Calculations on CaPt3Ge (P4mm) with r²SCAN yield a calculated energy band gap of 0.00 eV.